Calculated properties

formula & symmetry & case & theory & remark & result \\
\hline
otherwise H-saturated Si(111) & - & reaction Si3H8(g) → Si2H5* + SiH3* (dissociative adsorption) at two neighbouring top atoms (bare Si and bare Si), 1.15 nm² cell & r2SCAN+rVV10 & - & zero-point energy correction to the activation energy from the adsorbed state -0.04 eV; zero-point correction to E$_{TS}$, with the separated reactants as the zero of energy -0.03 eV; ΔE$_{ZPE}$ of adsorption, prior to reaction 0.01 eV; ΔE$_{ZPE}$ of the product state, referenced to the separated reactants 0.05 eV \\
lithium- and hafnium-codoped wurtzite AlN, with 12.5% and 25% of cation sites occupied, respectively & - & stress-free, one quasi-random Al30Hf12Li6N48 cell, lowest unconstrained path found for polarization reversal in 48 formula units & HSE06 on r2SCAN+rVV10 geometries & - & calculated VBM–CBM gap (at the transition state) 2.73 eV \\
amorphous 2:3:1 indium-gallium-zinc oxide & - & O atom (bonded to 1 In, 1 Ga and 1 Zn; 3.39 Å from the defect) at an O vacancy (charge 0; the missing O was bonded to 2 Ga and 1 Zn; nearest metals Ga at 1.5 Å, Zn at 1.8 Å, In at 2.5 Å, Ga at 3.0 Å and Zn at 3.2 Å) & r2SCAN & not checked against measurements; a learned potential made the glass; with the core hole its sign may differ & initial-state ΔBE(O 1s) vs. the O mean in the defect-free film -0.22 eV; initial-state chemical shift of the O 1s XPS binding energy from the same atom's defect-free value -0.11 eV \\
H-terminated GaN(0001) apart from the reaction site & - & reaction N2H4(g) + C2H5* → N2H3* + C2H6(g) (exchange with a surface group; the molecule's H atom bonds to the surface group's C atom, and the rest of the molecule stays on the surface) at a surface Ga atom, H on three top atoms in four, a neighbouring Ga bears H, 1.05 nm² cell & HSE06-D3(BJ)//r2SCAN+rVV10 & not checked against measurements & adsorption energy of the reactant before it reacts (negative values mean binding) -1.95 eV; E$_{rxn}$ (separated products vs. separated reactants) -0.53 eV; E(adsorbed products) − E(separated reactants), before desorption -0.67 eV; energy of desorption of the gaseous product 0.15 eV \\
bare Rh(111) & - & O atom (in C5H7O2; bonded to C, and to 2 Rh of the surface) of the adsorbed product of the step Cu(acac)2 → Cu(acac)* + acac*, coverage 1.01 per nm² & PBEsol ΔSCF on r2SCAN+rVV10 geometries & not checked against measurements; the product may have lower forms & work-function-corrected O 1s binding energy shift vs. O with 2 bonded H neighbours in H$_{2}$O vapour (Φ of the adsorbate-free surface added) -3.92 eV \\
bare Ta(110) & - & ordered monolayer of the amine C12H27N (R-NH2 → RNH2*, R = dodecyl), 3.72 molecules per nm², 2 per cell & rev-vdW-DF2 & this kind of calculation missed its lab check; such changes were mostly too negative & overlayer-induced change in work function ΔW -2.57 eV \\
breaking of the Si–O bond of Si(CH$_{3}$)$_{2}$–O by H$_{3}$PO$_{4}$ in aqueous solution, in the Si(CH$_{3}$)$_{2}$O(SiH$_{2}$O)$_{2}$ ring representing a low-k organosilicate & - & 3 further explicit waters, etchant at 1 mol/L, direct path with no adduct & B3LYP-D4/C-PCM & this method missed its lab check & increase in Gibbs energy at 25 °C across the pair of points setting the barrier in ωB97M-V 103.0 kJ mol⁻¹ \\
bare Ge(100) in the p(2×2) buckled-dimer reconstruction & - & C atom (bonded to 3 H and C; one of 2 alike) of intact adsorbed AlMe2(OiPr), coverage 0.78 per nm² & HSE06 ΔSCF on r2SCAN+rVV10 geometries & not checked against measurements & C 1s binding energy shift relative to C bonded to 3 H and C in gas-phase AlMe2(OiPr) -0.87 eV \\
amorphous 1:3:6 indium-gallium-zinc oxide & - & O atom (bonded to 4 Zn; 3.22 Å from the defect) at interstitial H (charge +1; as a hydroxyl; nearest metals Zn at 2.3 Å, Zn at 2.4 Å, Ga at 2.5 Å, Zn at 2.6 Å and Ga at 2.7 Å) & r2SCAN & such values missed their lab check; a learned potential made the glass & oxygen-17 quadrupolar coupling C_Q -3.01 MHz; quadrupolar asymmetry 0.32 \\
SiH3Cl adsorbed on Si-terminated C54-TiSi2(111) precovered with 3.9 (Cp) per nm² & - & 1.82 nm² cell & RPBE//rev-vdW-DF2 & the same calculation in rev-vdW-DF2 missed its lab check on clean surfaces; the layer has a lower arrangement that the search missed & adsorption energy E$_{ads}$ (negative = bound) 0.21 eV \\
amorphous 1:2:1 indium-gallium-zinc oxide & - & In atom (bonded to 5 O; 3.29 Å from the defect) at an O vacancy holding two H (charge 0; as two H on metals; the missing O was bonded to 2 In, 1 Ga and 1 Zn; nearest metals Zn at 2.1 Å, In at 2.2 Å, Ga at 2.3 Å, In at 2.4 Å and In at 3.3 Å) & LAK on r2SCAN geometries & such values missed their lab check, which had only other elements; a learned potential made the glass & C_Q(¹¹⁵In) 82 MHz \\
tetragonal SrTiO3 & I4/mcm & Mn on Ti's site, charge -1, spin 2, about C1 symmetry, nucleus: Ti with 6 O at 1.83 to 2.04 Å, 3.91 Å from the atom with the most spin & HSE06 & hardly checked against measurements for such a metal; some of the distortion may be the host's own & ⁴⁷Ti isotropic hyperfine coupling constant -0.90 MHz; A$_{dip}$(⁴⁷Ti) (A∥ = A$_{iso}$ + 2A_dip) -0.23 MHz \\